DFT results

Within DFT-r2SCAN, TmOs₂Si₂ (I4/mmm) is found to have a shortest Os–Si bond length of 2.38 Å and a shortest Tm–Os bond length of 3.15 Å.
Ba₅MnN₅ (C2/m) was studied in DFT-r2SCAN, where its shortest Mn–N bond length equals 1.72 Å and its shortest Ba–N bond length equals 2.58 Å.
SrCoAl₆ (P4/mmm) was studied in DFT-r2SCAN, where its shortest Co–Al bond length equals 2.47 Å, its NN Al–Al separation equals 2.59 Å and its shortest Sr–Al bond length equals 3.24 Å.
RbCaYBr6 (P-31c) was studied in r2SCAN+rVV10, where its shortest Y–Br bond length equals 2.80 Å, its shortest Ca–Br bond length equals 2.88 Å and its shortest Rb–Br bond length equals 3.37 Å.
Ti3Zn2Al2 (Immm) was studied in DFT-r2SCAN, where its NN Zn–Zn separation equals 2.40 Å, its shortest Zn–Al bond length equals 2.47 Å, its shortest Ti–Al bond length equals 2.73 Å and its shortest Ti–Zn bond length equals 2.83 Å.
Within r2SCAN+rVV10, CsLiGd₂S₄ (Cmcm) is found to have a shortest Li–S bond length of 2.36 Å, a shortest Gd–S bond length of 2.74 Å and a shortest Cs–S bond length of 3.38 Å.
Cr₂Se₃ (P-1) was studied in DFT-r2SCAN, where its shortest Cr–Se bond length equals 2.43 Å.
Within DFT-r2SCAN, Y2BiPuO8 (Cmmm) is found to have a shortest Pu–O bond length of 2.00 Å, a shortest Y–O bond length of 2.17 Å and a shortest Bi–O bond length of 2.23 Å.
Within DFT-r2SCAN, HfRu₆Ga₅ (Cmmm) is found to have a shortest Ru–Ga bond length of 2.56 Å and a shortest Hf–Ru bond length of 2.69 Å.
VCrFe₂ (Cmm2) was studied in DFT-r2SCAN, where its shortest Cr–Fe bond length equals 2.46 Å, its NN Fe–Fe separation equals 2.46 Å and its NN V–V separation equals 2.47 Å.
Zr4InBiN2 (P-6m2) was studied in DFT-r2SCAN, where its shortest Zr–N bond length equals 2.27 Å, its shortest Zr–Bi bond length equals 3.08 Å and its shortest Zr–In bond length equals 3.13 Å.
Within r2SCAN+rVV10, C₁₁H₂₁N₂O₅P (P2₁) is found to have a shortest H–N bond length of 1.03 Å, a shortest C–H bond length of 1.09 Å, a shortest C–O bond length of 1.22 Å, a shortest C–N bond length of 1.29 Å, a shortest P–O bond length of 1.48 Å and a NN C–C separation of 1.49 Å.
Within DFT-r2SCAN, Mg₅In₂Si₂ (Cmce) is found to have a NN Si–Si separation of 2.33 Å, a shortest Mg–Si bond length of 2.68 Å and a shortest Mg–In bond length of 3.01 Å.
Within DFT-r2SCAN, TaMnRuGa (F-43m) is found to have a shortest Mn–Ga bond length of 2.67 Å, a shortest Ta–Mn bond length of 2.67 Å and a shortest Ta–Ru bond length of 2.67 Å.
Within DFT-r2SCAN, YAuZn (P-62m) is found to have a shortest Au–Zn bond length of 2.70 Å and a shortest Y–Au bond length of 2.98 Å.
FeIr₃Zn₂ (Cmmm) was studied in DFT-r2SCAN, where its shortest Fe–Ir bond length equals 2.58 Å and its shortest Ir–Zn bond length equals 2.59 Å.
Within DFT-r2SCAN, Sc₃ZrAu₄ (R-3m) is found to have a shortest Sc–Au bond length of 2.91 Å and a shortest Zr–Au bond length of 2.94 Å.
Within r2SCAN+rVV10, Na₃Sr₃AlSb₄ (P6₃mc) is found to have a shortest Al–Sb bond length of 2.69 Å, a shortest Na–Sb bond length of 3.07 Å and a shortest Sr–Sb bond length of 3.39 Å.
Within DFT-r2SCAN, Cr₂Pt₈P (P4/mmm) is found to have a shortest Pt–P bond length of 2.43 Å and a shortest Cr–Pt bond length of 2.74 Å.
Within DFT-r2SCAN, Ca₆Ag₅In (Cmmm) is found to have a shortest Ca–Ag bond length of 3.15 Å and a shortest Ca–In bond length of 3.24 Å.
Within DFT-r2SCAN, Na2ErSbS4 (P2/m) is found to have a shortest Er–S bond length of 2.72 Å, a shortest Sb–S bond length of 2.75 Å and a shortest Na–S bond length of 2.89 Å.
Gd₂B₅ (P2₁/c) was studied in DFT-r2SCAN, where its NN B–B separation equals 1.65 Å and its shortest Gd–B bond length equals 2.63 Å.
Within DFT-r2SCAN, Mg₈Ni₂Rh (C2/m) is found to have a shortest Mg–Ni bond length of 2.61 Å and a shortest Mg–Rh bond length of 2.68 Å.
CsNdHgSe₃ (Cmcm) was studied in r2SCAN+rVV10, where its shortest Hg–Se bond length equals 2.61 Å, its shortest Nd–Se bond length equals 2.98 Å and its shortest Cs–Se bond length equals 3.59 Å.
Within r2SCAN+rVV10, CsInSnCl₆ (P312) is found to have a shortest In–Cl bond length of 2.53 Å, a shortest Sn–Cl bond length of 2.84 Å and a shortest Cs–Cl bond length of 3.43 Å.
Within DFT-r2SCAN, Na₄Zr₅O₁₂ (P-3m1) is found to have a shortest Zr–O bond length of 1.98 Å and a shortest Na–O bond length of 2.40 Å.
Zn2Ga5 (C2/c) was studied in DFT-r2SCAN, where its shortest Zn–Ga bond length equals 2.66 Å.
Within r2SCAN+rVV10, BaSnS₂ (Pm) is found to have a shortest Sn–S bond length of 2.47 Å and a shortest Ba–S bond length of 3.13 Å.
Within r2SCAN+rVV10, C₂₆H₃₄N₈NiO₆S₂ (P-1) is found to have a shortest C–S bond length of 1.63 Å and a shortest N–Ni bond length of 2.05 Å.
SrHfNi₁₀ (Pmmm) was studied in DFT-r2SCAN, where its NN Ni–Ni separation equals 2.33 Å, its shortest Hf–Ni bond length equals 2.64 Å and its shortest Sr–Ni bond length equals 2.88 Å.
Within DFT-r2SCAN, Y₄C (P-3m1) is found to have a shortest Y–C bond length of 2.47 Å and a NN Y–Y separation of 3.39 Å.
Within DFT-r2SCAN, TlAgNpS₃ (Cmcm) is found to have a shortest Ag–S bond length of 2.47 Å, a shortest Np–S bond length of 2.73 Å and a shortest Tl–S bond length of 3.16 Å.